Within r2SCAN, SnHgS (P3m1, trigonal) is found to have a volume per atom of 27.2 Å3/atom.
AlGa<sub>4</sub>As<sub>5</sub> (I-4m2, tetragonal) was studied in PBEsol, where its volume per atom equals 22.7 Å3/atom.